Calculated properties

At the AM05 level, a cadmium substitutional on palladium (Cd_Pd) in Zr₂PdAu₃ (space group No. 99) (site fraction 1/4) (remark: doubtful: it includes the strain energy of another functional's geometry) shows an energy of substitution of 1.57 eV.

According to PBEsol, a lithium substitutional on copper (Li_Cu) (site 1 of 4) in PdAu₂Cu₄Sn₅ (space group No. 156) (site fraction 1/12) (remark: doubtful) has an energy of substitution of -0.36 eV.